Computed values

MgI₂(0001) [P-3m1] on a GaAs(111)B [F-43m] substrate was studied in r2SCAN+rVV10 with HSE06 band edges, where its E_v(MgI₂) - E_v(GaAs) equals -2.58 eV and its E_c(MgI₂) - E_c(GaAs) equals 0.256 eV. P4/nmm LaOBr(001) on P4/nmm LaSF(001) was studied in r2SCAN+rVV10 with HSE06 band edges, where its E_v(LaOBr) - E_v(LaSF) equals -0.702 eV and its E_c(LaOBr) - E_c(LaSF) equals 1.97 eV. Within r2SCAN+rVV10 with HSE06 band edges, SrO(100) [Fm-3m] on a Bi₁₂SiO₂₀(100) [I23] substrate is found to have an E_v(SrO) - E_v(Bi₁₂SiO₂₀) of 0.517 eV and an E_c(SrO) - E_c(Bi₁₂SiO₂₀) of 1.92 eV. Within r2SCAN+rVV10 with HSE06 band edges, AgCl(110) [Fm-3m] on a Dy₂O₃(110) [Ia-3] substrate (remark: 4f levels left out) is found to have an E_v(AgCl) - E_v(Dy₂O₃) of 1.37 eV and an E_c(AgCl) - E_c(Dy₂O₃) of -1.76 eV. Within r2SCAN+rVV10 with HSE06 band edges, CaF₂(110) [Fm-3m] on an AlGaN₂(100) [Pmc2₁] [wurtzite (11-20)] substrate is found to have an E_v(CaF₂) - E_v(AlGaN₂) of -4.33 eV and an E_c(CaF₂) - E_c(AlGaN₂) of 0.769 eV. Within r2SCAN+rVV10 with HSE06 band edges, CaO(100) [Fm-3m] on an YN(100) [Fm-3m] substrate, lattice match 2 is found to have an E_v(CaO) - E_v(YN) of -1.88 eV and an E_c(CaO) - E_c(YN) of 2.36 eV. Within r2SCAN+rVV10 with HSE06 band edges, I41/a CaMoO4(001) on I-42m Cu2WS4(001) is found to have an E_v(CaMoO₄) - E_v(Cu₂WS₄) of -1.67 eV and an E_c(CaMoO₄) - E_c(Cu₂WS₄) of 0.852 eV. SnO₂(100) [P4₂/mnm] on a Ca₃WO₆(10-1) [P2₁/c] substrate was studied in r2SCAN+rVV10 with HSE06 band edges, where its E_v(SnO₂) - E_v(Ca₃WO₆) equals 0.498 eV and its E_c(SnO₂) - E_c(Ca₃WO₆) equals -1.27 eV.